Calculated properties

| Compound | Space group | Functional | Isochoric specific heat at 298 K [J/(g K)] |
|---|---|---|---|
| InZr2(PO4)3 | R-3c | r²SCAN | 0.519 |